At the PBEsol on HSE06 geometries level, a pair made of tantalum replacing zirconium and gallium replacing zirconium (Ta_Zr–Ga_Zr) in monoclinic ZrO2 (charge +1, spin 1/2, about C1 symmetry, nucleus: Zr with 7 O at 2.04 to 2.30 Å, 2.3 Å from the atom with the most spin) (remark: a lower, rearranged state exists) shows a quadrupole coupling eQVzz/h of ⁹¹Zr of -23.2 MHz and a net spin on the atom (in its Voronoi cell) of -0.010 electrons.